PBEsol predicts that the Au4YLa (110) surface (P4/mmm, #123) (film thickness 10.6 Å) has a γ_surf of 0.83 J m-2.